Computed values

Q: What does r2SCAN+rVV10 give for the reaction HfCl4 → HfCl3* + Cl* on Ru(0001), with a full layer of H in fcc hollows (1.01 nm² cell)?
A: The Bader atomic charge of the Ru atom taking part in the reaction, at the transition state is 0.24 e, the Bader atomic charge of the Hf atom taking part in the reaction, at the transition state is 2.30 e and the Bader atomic charge of the Cl atom taking part in the reaction, at the transition state is -0.51 e.